DFT results

crystal, symmetry, theory, remark, computed energy band gap [eV]
LaCu3Rh4O12, "Im-3, cubic", DFT-r2SCAN, -, 0.05
La4Ni2O9, "P4_2/nnm, tetragonal", DFT-r2SCAN, -, 0.44
HoWO4Br, P-1, DFT-HSE06, 4f levels left out, 3.70
Be27PoS26, R3m, DFT-HSE06, -, 1.68
LiZnGaAs2, "P-4m2, tetragonal", DFT-HSE06, -, 1.07
Zn5In4As4Te5, "Imm2, orthorhombic", G0W0 with spin-orbit coupling, -, 1.06
TiNiZn2, F-43m, DFT-r2SCAN, -, 0.00
Sc2CrMo2O12, "Fmm2, orthorhombic", DFT-HSE06, -, 2.77